With rev-vdW-DF2, we obtain for Br in place of one Sc atom 0.2 Å below the Al/Sc-terminated Al3Sc(111) surface (Br relaxes off the site) (remark: this method missed its lab check on pure metals) a substitution energy ΔE_sub (Br source: HBr gas minus 0.5 H2, Sc sink: solid Sc) of 0.55 eV and a segregation energy relative to the equivalent site 4.9 Å below the surface (negative if this site is favored) of -3.78 eV.

Calculations on Ti substituting for one Al atom in the outermost atomic layer of Al-terminated θ-CuAl2(001) with BEEF-vdW on rescaled rev-vdW-DF2 geometries (remark: the same calculation in rev-vdW-DF2 missed its lab check on pure metals) yield a substitutional formation energy E_form (Ti supplied by solid titanium, Al removed to solid aluminum) of 0.18 eV and a segregation energy relative to the equivalent site 4.7 Å below the surface (negative if this site is favored) of 0.49 eV.

Calculations on Pt substituting for one Co atom at a depth of 0.1 Å in Co/Si-terminated CoSi(100) with rev-vdW-DF2 (remark: this method missed its lab check on pure metals; the clean slab may be magnetic) yield a reaction energy for substituting Pt for Co, consuming solid Pt and forming ferromagnetic solid Co of -0.67 eV.

Calculations on Ti substituting for one Si atom at a depth of 5.0 Å in Ni/Si-terminated NiSi(010) (indices refer to a cell with b < a < c) with RPBE on rescaled rev-vdW-DF2 geometries (remark: the same calculation in rev-vdW-DF2 missed its lab check on pure metals) yield a substitutional formation energy E_form (Ti supplied by solid titanium, Si removed to solid silicon) of 0.73 eV.

Calculations on Ga in place of one Ni atom 4.2 Å below the Al/Ni-terminated NiAl(110) surface with BEEF-vdW on rescaled rev-vdW-DF2 geometries (remark: the same calculation in rev-vdW-DF2 missed its lab check on pure metals) yield a Ga_Ni defect formation energy with chemical potentials from gas-phase GaH3 minus 3/2 H2 for Ga and the ferromagnetic elemental solid for Ni of 0.58 eV.

With r2SCAN+rVV10 on rescaled rev-vdW-DF2 geometries, we obtain for Si-terminated hexagonal MoSi2(10-11) with one Mo atom 2.4 Å below the surface replaced by Ta (remark: the same calculation in rev-vdW-DF2 missed its lab check on pure metals) a substitutional formation energy E_form (Ta supplied by solid tantalum, Mo removed to solid molybdenum) of 0.30 eV and a segregation energy relative to the equivalent site 4.6 Å below the surface (negative if this site is favored) of 0.21 eV.

Calculations on W in place of one Ti atom 1.1 Å below the Si/Ti-terminated Ti5Si3(0001) surface with r2SCAN+rVV10 on rescaled rev-vdW-DF2 geometries (remark: the same calculation in rev-vdW-DF2 missed its lab check on pure metals; the slab may have a lower magnetic state) yield a substitutional formation energy E_form (W supplied by solid tungsten, Ti removed to solid titanium) of 0.67 eV.

With BEEF-vdW on rescaled rev-vdW-DF2 geometries, we obtain for Mg in place of one Ru atom 3.0 Å below the Ru(10-10) surface (remark: the same calculation in rev-vdW-DF2 missed its lab check on pure metals) a substitutional formation energy E_form (Mg supplied by solid magnesium, Ru removed to solid ruthenium) of 0.54 eV and a segregation energy relative to the equivalent site 4.6 Å below the surface (negative if this site is favored) of -0.03 eV.

With BEEF-vdW on rescaled rev-vdW-DF2 geometries, we obtain for Ni-terminated δ-Ni2Si(100) with Ag substituted for one Si atom 0.6 Å below the surface (indices refer to a cell with b < a < c) (remark: the same calculation in rev-vdW-DF2 missed its lab check on pure metals; the clean slab may be magnetic) a substitutional formation energy E_form (Ag supplied by solid silver, Si removed to solid silicon) of 2.25 eV.

Calculations on O substituting for one Al atom at a depth of 5.8 Å in Al-terminated RuAl(100) (O shifts off the site during geometry optimization) with BEEF-vdW on rescaled rev-vdW-DF2 geometries (remark: the same calculation in rev-vdW-DF2 missed its lab check on pure metals) yield a substitutional formation energy E_f (μ_O from gaseous H2O minus H2, μ_Al from bulk solid Al) of 4.95 eV.

Calculations on substitutional P at the Nb site 0.7 Å below the Si-terminated NbSi2(10-12) surface (P shifts off the site during geometry optimization) with BEEF-vdW on rescaled rev-vdW-DF2 geometries (remark: the same calculation in rev-vdW-DF2 missed its lab check on pure metals) yield a P-on-Nb defect formation energy E_f (chemical potentials: gas-phase PH3 − 3/2 H2 for P, elemental solid for Nb) of 1.58 eV.

Calculations on substitutional Ti at the Ir site 3.5 Å below the Si-terminated IrSi(011) surface (indices refer to a cell with b < a < c) with r2SCAN+rVV10 on rescaled rev-vdW-DF2 geometries (remark: the same calculation in rev-vdW-DF2 missed its lab check on pure metals) yield a substitutional formation energy E_form (Ti supplied by solid titanium, Ir removed to solid iridium) of -0.09 eV.

With rev-vdW-DF2, we obtain for Cu in place of one Si atom 4.2 Å below the Si-terminated MnP-type RhSi(011) surface (axes b < a < c) (remark: this method missed its lab check on pure metals) a substitutional formation energy E_form (Cu supplied by solid copper, Si removed to solid silicon) of 2.44 eV.

Calculations on yttrium in place of an tantalum atom in amorphous Ta36Si14N50 (averaged over the different sites) with r2SCAN (remark: not checked against measurements; a learned potential made the glass; only 1 site gave a value) yield a ΔE_sub, reference: bulk Y, bulk Ta of -0.55 eV.

Calculations on C in place of one Pd atom in the top plane of the Pd(111) surface (C relaxes off the site) with rev-vdW-DF2 (remark: this method missed its lab check on pure metals) yield a C-on-Pd formation energy E_form (chemical potentials: gas-phase CH4 − 2 H2 for C, elemental solid for Pd) of 2.16 eV and a segregation energy relative to the equivalent site 4.5 Å below the surface (negative if this site is favored) of -0.56 eV.

Calculations on a single As dopant replacing a host atom 1.5 Å under the W(100) surface (As shifts off the site during geometry optimization) with r2SCAN+rVV10 on rescaled rev-vdW-DF2 geometries (remark: the same calculation in rev-vdW-DF2 missed its lab check on pure metals; metastable, as the impurity lies over 1 eV lower away from the site) yield an As-on-W defect formation energy E_f (chemical potentials: gas-phase AsH3 − 3/2 H2 for As, elemental solid for W) of 0.62 eV and a segregation energy relative to the equivalent site 4.6 Å below the surface (negative if this site is favored) of -1.00 eV.